DFT results

Calculations on MnP-type PdSi(001) surface (Pnma, No. 62) (6.0 Å slab) with PBE yield a density of states within about 0.2 eV of the Fermi level of 0.454 states/eV per atom.
With PBE, we obtain for ClNTi₂(11-20) surface (P-6m2, No. 187) (9.0 Å slab) a density of states within about 0.2 eV of the Fermi level of 0.728 states/eV per atom.
Calculations on PdS₂(010) surface (Pbca, No. 61) (8.4 Å slab) with WC yield a density of states within about 0.2 eV of the Fermi level of 0.438 states/eV per atom.
Calculations on the (010) surface of Pd3P (Pnma) (11.1 Å film) with r2SCAN yield a density of states within about 0.2 eV of the Fermi level of 0.325 states/eV per atom.